DFT results

DFT-PBEsol predicts that tetragonal intermetallic Mg2Rh2Zn (P4/mbm) has a lowest optical phonon frequency at Γ (imaginary shown as negative) of 77.85 cm⁻¹.